formula; space group; case; functional; remark; result
HfZrO4; Cmmm, no. 65; Re_Zr; HSE06 hybrid DFT; -; "highest stable charge 3 e; lowest stable charge -2 e"
zinc-blende ZnS; F-43m; C on Zn's site; r²SCAN with HSE06 band edges; -; highest stable charge 2 e
Ga7AlAs8; F-43m; Bi on Al's site, an ordered alloy; DD-RSH-CAM; a further charge may be stable; "highest stable charge 2 e; lowest stable charge 0.00 e"
GaAlSb2; P-4m2, no. 115; P_Ga, chemically ordered alloy; DD-RSH-CAM; a charge may not be stable; highest stable charge 2 e